First-principles data

Within optB88-vdW//rev-vdW-DF2, cyclo[C(C(C)(CH2))CHCHCCHCH](ads) → cyclo[C(C(C)(CH))CHCHCCHCH](ads) + H(ads) on Ru(10-11) (remark: not checked against measurements) is found to have a ΔE_rxn (species adsorbed separately) of 0.07 eV.
Within r²SCAN+rVV10//rev-vdW-DF2, the dissociation of adsorbed MoOI2 into adsorbed MoI2 and O on Mo(110) (remark: this method puts whole depositions too far uphill; a bond is so stretched that an adsorbate may be little more than its pieces) is found to have a ΔE_rxn (species adsorbed separately) of -0.52 eV.